compound, symmetry, theory, remark, energy of formation [eV per atom], experimental value
Ba-La-Pt compound BaLaPt₄, "F4̄3m, no. 216", DFT-PBEsol, -, -0.90, -
La₄Al₂O (lanthanum aluminum oxide), "I4/mmm, no. 139", mBEEF, -, -1.05, -
Sc₂S₂Se, "R3m, no. 160", rev-vdW-DF2, -, -1.92, -
NbS₂ (niobium sulfide), "Pa3̄, no. 205", PET-OMAD-S (machine-learned potential), doubtful: it includes the strain energy of another functional's geometry, -0.69, NbS2 (phase not stated): formation enthalpy = -356 kJ/mol (298.15 K)
Zn₇PbSe₇Te, "P3m1, no. 156", hybrid DFT (HSE06), -, -0.74, -
CsNaI2O6, Pm, MACE-MPA-0+D3(BJ) (machine-learned potential), -, -1.21, -
CaZnPH, "P6₃mc, no. 186", DFT (r2SCAN), -, -0.83, -
Li-Zr-Pd-In compound LiZrPdIn, "P4/nmm, no. 129", MACE-MPA-0 (machine-learned potential), -, -0.38, -
In₄Hf₂PbO₁₂ (indium hafnium lead oxide), "P1, no. 1", DFT-PBEsol, -, -2.15, -
Sn2Cd3Se3Te2, R3m, DFT (r2SCAN), -, -0.40, -
BaBi₂O₄ (barium bismuth oxide), "Fd3̄m, no. 227", DFT-PBEsol, -, -1.65, -
Au-Co-Ni compound Au₅CoNi₂, "I4/mmm, no. 139", SOGGA, -, 0.17, -
Sb4GaN4As, I-4m2, vdW-DF-cx, doubtful: it includes the strain energy of another functional's geometry, 0.38, -
NaLi₃H₄Se₄, "P2, no. 3", DFT (r2SCAN), -, -0.72, -
Rh-Pd-In compound RhPdIn₂, "Pm3̄m, no. 221", DFT (r2SCAN), -, -0.52, -
C₁₂H₈AuN₅O₃, "C2, no. 5", DFT (LDA), doubtful: it includes the strain energy of another functional's geometry, -0.04, -
WMoSi3C5, R3m, MACE-MPA-0 (machine-learned potential), -, 0.09, -
YHf4Co5, P4/mmm, DFT (r2SCAN), -, -0.25, -
Ag₂HfSO₆, "R3, no. 146", DFT (r2SCAN), -, -1.46, -
CsRbCd2SbAs, P1, hybrid DFT (HSE06), -, -0.47, -
Fe₂V₃CGe₃, "P6₃/mcm, no. 193", DFT-PBE, -, -0.31, -
Mo3S5Se, R3, rev-vdW-DF2, -, -0.78, -
Gd₃In₅O₁₂ (gadolinium indium oxide), "Ia3̄d, no. 230", DFT (r2SCAN), -, -2.47, -
SnZrMoSe₆ (tin zirconium molybdenum selenide), "P3m1, no. 156", hybrid DFT (HSE06), doubtful: it includes the strain energy of another functional's geometry, -0.69, -
Mn-Ni-Fe compound MnNi₅Fe₂, "I4/mmm, no. 139", PET-OMat-S (machine-learned potential), -, -0.08, -
TaW3S7Te, P3m1, r²SCAN+D3(BJ), -, -0.90, -
Mg₂Hg₃S₂Te₃, "R3m, no. 160", DFT-PBEsol, -, -0.45, -
Ni2PdAl, P4/mmm, DFT (r2SCAN), -, -0.46, -
LiAgAl₂Se₄ (lithium silver aluminum selenide), "I4̄, no. 82", r²SCAN+D3(BJ), -, -0.99, -
Nb₂SnVS₈ (niobium tin vanadium sulfide), "Pmm2, no. 25", HSE06+D3(BJ), doubtful: it includes the strain energy of another functional's geometry, -0.89, -
Cu3Au-type Pd₃Sn, -, LAK, -, -0.41, -
MnCoCl₃I, "P1, no. 1", DFT (LDA), not the ground state; doubtful: it includes the strain energy of another functional's geometry, -0.74, -